| compound | symmetry | system | functional | remark | result |
|---|---|---|---|---|---|
| Ga16BiSe15 | No. 156 | - | r2SCAN+D3(BJ)-ATM | doubtful | maximum site-projected spin moment 0.093 Bohr magnetons |
| Cs2NbCl4I2 | No. 139 | (100) face, d_slab = 3.9 Å | optB88-vdW | - | calculated VBM–CBM gap 0.00 eV |
| TiNi6Ge | P4/mmm | neutral Ge-on-Ti antisite, 32-atom cell | MS-B86bl | - | average DOS within approximately ±0.4 eV of the Fermi level 0.650 states/eV per atom |
| PdTl2F6 | No. 225 | Ge incorporated on the Tl sublattice, substitution level 1/8 | HSE06 | doubtful: it includes the strain energy of another functional's geometry | substitution energy E_sub 0.96 eV |
| WAlO4 | No. 14 | (001) face, d_slab = 10.0 Å | HSE06 | doubtful | calculated lowest direct band-gap energy E_dir 0.358 eV |
| CuO2Br | - | (11-20) thin film, ≈9-Å-thick layer, indices in the ordered crystal's lattice basis | r2SCAN | - | calculated VBM–CBM gap 0.00 eV |
| Au8Sn2SiGeSb4 | No. 12 | - | r2SCAN-L | doubtful: it includes the strain energy of another functional's geometry | ΔHf 0.07 eV atom⁻¹ |
| Zr3Se4Te2 | - | S incorporated on the Te sublattice in a sheet, x_S = 16.7% | r2SCAN | - | calculated largest spacing between adjacent energy levels near the Fermi level 0.417 eV; calculated energy gap between occupied and unoccupied states 0.417 eV |
| CoTi2Se4 | No. 12 | (110) face, d_slab = 10.0 Å | optB88-vdW | - | net spin moment 0.12 μB/atom |
| MgLaPt4Al2 | No. 166 | Cd incorporated on the Al sublattice, substitution level 1/8 | HSE06 | - | average DOS within approximately ±0.4 eV of the Fermi level 0.333 states/eV per atom |
| ScInAlN3 | P2/m | Sn substituting for Al, 1 in 4 | r2SCAN+rVV10+SOC | doubtful: it includes the strain energy of another functional's geometry | substitution energy E_sub 3.74 eV |
| davemaoite (calcium metasilicate) | No. 221 | Pd incorporated on the Ca sublattice, substitution level 1/8 | DD-r2SCANH | - | net spin magnetization integrated over the cell 2 Bohr magnetons; maximum site-projected spin moment 1.623 Bohr magnetons |
| Sn2Sb2Se5 | No. 164 | S incorporated on the Se sublattice (next to 3 Sb), x_S = 5% | r2SCAN+rVV10 | - | unit-cell edge length a 4.102 angstrom; cell parameter along the c axis 16.62 angstrom; avg. dopant–NN distance (3 neighbors) 2.674 angstrom; volume change per atom -0.368 % |
| TiSi3C4 | Amm2 | Hf substituting for Ti, 1 in 6 | r2SCAN | - | unit-cell edge length a 3.139 angstrom; lattice parameter b 6.338 angstrom; cell parameter along the c axis 8.955 angstrom; avg. dopant–NN distance (4 neighbors) 2.096 angstrom; volume change per atom 0.989 % |
| Fe5Sn | No. 164 | (10-10) face, d_slab = 10.6 Å | LDA | - | net spin moment 1.99 μB/atom |
| HgAsP | R3m | (11-20) surface, 3.5 Å film | PBEsol | - | vacuum work function 4.43 eV |